Computed values

formula; system; theory; remark; reacting H-O distance at the transition state [Å]; reacting C-O distance at the transition state [Å]; reacting C-H distance at the transition state [Å]
non-crystalline SiO2 with 4.1 surface OH groups per square nanometer; "reaction [C5H8N2]H* + RuO4 → [C5H8N2]ORuO2(OH)* at a full inhibitor layer of 1,3-dimethylimidazol-2-ylidene (bound by IMe + H* → C5H9N2*; 0.7 per nm²), 1.45 nm² surface unit cell"; r2SCAN+rVV10; "one patch of a glass that a learned potential made; the slab has a lower form"; 1.54; 1.70; 1.16